[SevenNet-0 (machine-learned potential)] Ta3Hf2N4 (space group #164): elastic tensor component C44 = 73.35 GPa, Poisson's ratio (Voigt–Reuss–Hill average) = 0.408, longitudinal wave velocity of the polycrystalline aggregate = 4.882 km s⁻¹, polycrystalline shear wave velocity = 1.926 km s⁻¹, Debye temperature from elastic constants = 282.6 K
[DFT (r2SCAN)] ordered ZnS0.5Se0.5 (space group #25) (remark: without LO-TO splitting): highest optical phonon frequency at Γ = 323 1/cm
[hybrid DFT (HSE06)] Hg2Mg2CsAs3 (space group #47): computed band gap = 0.64 eV
[PET-OMat-S (machine-learned potential)] Zr4FeNi (space group P4/mmm): lowest zone-center optical phonon frequency (negative if imaginary) = 49.25 1/cm
[GFN1-xTB (tight binding)] ordered Sn0.25Si0.75 (space group #164): mean atomic volume = 24.1 Å3/atom
[DFT (PBEsol)] Tl3NbO4 (space group Imm2): lowest zone-center optical phonon frequency (negative if imaginary) = 20.42 1/cm, direction-averaged optical dielectric constant = 5.284, directionally averaged long-wavelength refractive index = 2.299
[DFT (PBEsol)] MgZn3Si4As8 (space group P1): E_f = -0.19 eV atom⁻¹
[PBEsol+D3(BJ)] Au2BeBr4 (space group #121): electron band mass = 0.22 m₀
[DFT (r2SCAN)] PdNa2ClBr3 (space group #38): E_f = -1.32 eV atom⁻¹
[DFT (PBEsol)] TlInPd2F6 (space group Fm-3m): computed band gap = 0.00 eV
[Stillinger-Weber (force field)] Cd6Te5Se (space group #157): elastic tensor component C44 = 19.56 GPa, largest normal-mode wavenumber at the simulation cell's Brillouin-zone center = 229.8 1/cm, Poisson's ratio (Voigt–Reuss–Hill average) = 0.292, longitudinal wave velocity of the polycrystalline aggregate = 3.524 km s⁻¹, polycrystalline shear wave velocity = 1.910 km s⁻¹, Debye temperature from elastic constants = 198.2 K
[hybrid DFT (HSE06)] CaAlInO4 (space group P21/m): electron band mass = 0.37 m₀